According to r2SCAN+rVV10, a tetragonal lanthanum oxychloride (001)/cubic SiGe(110) junction has a work of separation of 0.183 J/m², a shortest distance across of 3.23 Å and an interface dipole of -0.0655 eV.

According to r2SCAN+rVV10, a cubic calcium(110)/α-V3S(100) junction, lattice match 2 has a work of separation of 2.00 J/m², a shortest distance across of 2.77 Å and a contact potential of -0.638 eV.

At the r2SCAN+rVV10 level, Fm-3m AgBr(100) on F-43m ZnSe(100) shows a work of separation of 0.704 J/m², a shortest distance across of 2.70 Å and an interface dipole of -0.642 eV.

According to r2SCAN+rVV10, an orthorhombic AuSn4(010)/cubic calcium sulfide (100) junction (remark: this method failed a lab check: work of separation) has a work of separation of 0.596 J/m².

At the r2SCAN+rVV10 level, a trigonal zirconium disulfide (0001)/cubic cesium hexachlorostannate (111) junction shows a work of separation of 0.258 J/m², a shortest distance across of 3.68 Å and an interface dipole of 0.224 eV.

According to r2SCAN+rVV10, a rhodium(001) coating on Ti-ended lead titanate (100) (tetragonal perovskite structure) (remark: this method failed a lab check: a work of adhesion's change between two substrates) has a work of separation of 1.86 J/m², a work of adhesion (at most twice the metal's surface energy) of 1.86 J/m² and a contact angle of 113 degrees.

At the r2SCAN+rVV10 level, P42/mnm ZnF2(100) on F-43m LiZnP(110) shows a work of separation of 1.60 J/m², a shortest distance across of 1.77 Å and an interface dipole of 0.965 eV.

According to r2SCAN+rVV10, a fluorite-type praseodymium dihydride (110)/cubic strontium oxide (100) junction (remark: this method failed a lab check: work of separation) has a work of separation of 0.812 J/m².

According to r2SCAN+rVV10, an iridium(001) coating on strontium fluoride (111) (fluorite structure) (remark: this method failed a lab check: a work of adhesion's change between two substrates) has a work of separation of 0.610 J/m², a work of adhesion (at most twice the metal's surface energy) of 0.612 J/m² and a contact angle of 146 degrees.

According to r2SCAN+rVV10, a cubic barium sulfide (100)/cubic rubidium iodide (100) junction has a work of separation of 0.230 J/m², a shortest distance across of 3.42 Å and an interface dipole of -0.134 eV.

At the r2SCAN+rVV10 level, a cubic iron(111)/orthorhombic strontium zinc oxide (001) junction (remark: this method failed a lab check: work of separation) shows a work of separation of 1.83 J/m².

According to r2SCAN+rVV10, Fm-3m TiC(100) on Fm-3m HfN(100) has a work of separation of 4.70 J/m², a shortest distance across of 2.17 Å and a contact potential of 2.47 eV.

At the r2SCAN+rVV10 level, a rhombohedral aluminum fluoride (10-14)/cubic scandium fluoride (110) junction shows a work of separation of 1.47 J/m², a shortest distance across of 1.80 Å and an interface dipole of 0.938 eV.

At the r2SCAN+rVV10 level, an orthorhombic titanium digermanide (010)/palmierite-type barium orthovanadate (0001) junction (remark: this method failed a lab check: work of separation) shows a work of separation of 0.311 J/m².

At the r2SCAN+rVV10 level, a tetragonal Ti5Te4(110)/C49 zirconium disilicide (001) junction shows a work of separation of 1.32 J/m², a shortest distance across of 2.47 Å and a contact potential of -0.598 eV.

According to r2SCAN+rVV10, P63/mmc NbSe2(0001) on P63/mmc Ti3AlC2(0001) has a work of separation of 3.10 J/m², a shortest distance across of 2.48 Å and a contact potential of 0.977 eV.

At the r2SCAN+rVV10 level, a rhombohedral NaTmS2(10-11)/orthorhombic iron diselenide (010) junction shows a work of separation of 0.603 J/m², a shortest distance across of 2.26 Å and an interface dipole of -1.29 eV.

According to r2SCAN+rVV10, an orthorhombic calcium titanate (100)/cubic lutetium oxide (110) junction has a work of separation of 1.44 J/m², a shortest distance across of 2.20 Å and an interface dipole of 0.124 eV.

According to r2SCAN+rVV10, a cubic vanadium dihydride (110)/cubic boron arsenide (110) junction (remark: this method failed a lab check: work of separation) has a work of separation of 1.78 J/m².

At the r2SCAN+rVV10 level, a perovskite Ti3AlC(100)/fcc copper(100) junction shows a work of separation of 3.40 J/m², a shortest distance across of 2.07 Å and a contact potential of -0.121 eV.

According to r2SCAN+rVV10, C2/m SrBi2O4(100) on Fm-3m LiI(110) has a work of separation of 0.428 J/m², a shortest distance across of 1.96 Å and an interface dipole of -1.82 eV.

At the r2SCAN+rVV10 level, a tetragonal yttrium disilicide (001)/B2 ErMg(100) junction shows a work of separation of 3.05 J/m², a shortest distance across of 2.71 Å and a contact potential of 1.69 eV.

According to r2SCAN+rVV10, a trigonal tin disulfide (0001)/rhombohedral Bi2GeTe4(0001) junction has a work of separation of 0.223 J/m², a shortest distance across of 3.54 Å and an interface dipole of 0.297 eV.

According to r2SCAN+rVV10, Mo(110) on N-ended TaN(10−12) (tungsten carbide structure) has a work of separation of 3.71 J/m², a work of adhesion (at most twice the metal's surface energy) of 3.71 J/m², a contact angle of 84.2 degrees and a spacing of 1.37 Å.